Calculated properties

r²SCAN run on Y4Al2O9 (P21/c), (011) surface, ending in O over O and Al, from the bulk band edges finished: CBM depth below vacuum = 1.38 eV
r²SCAN run on Ge4 Zr5(001) slab (No. 92), terminated by Zr over Ge finished: WF = 4.03 eV
HSE06 run on monoclinic HfO2 (P21/c), Si on Hf's site next to Ta on Hf's site (remark: some electrons of Si_Hf–Ta_Hf(-3) may be the host's own; some electrons of Si_Hf(-2) may be the host's own) finished: E_bind (Si_Hf²⁻ + Ta_Hf⁻ ⇌ (Si_Hf-Ta_Hf)³⁻, isolated defects minus complex) = -0.18 eV
r²SCAN with HSE06 band edges run on O2 Sr1 (No. 62), hydrogen interstitial defect (Hᵢ) (remark: further charges may be stable) finished: free-to-bound emission linewidth at 300 K (electron capture in charge state 0) = 0.87 eV